DFT results

Q: What does GGA-PBEsol give for orthorhombic Zr3NbN4 (space group Cmmm)?
A: The a is 6.381 Å, the b is 9.012 Å, the c-axis lattice parameter is 3.184 Å, the density ρ is 7.665 g/cm³, the mean NN distance is 2.248 Å and the d_min(N–first shell) is 2.242 Å.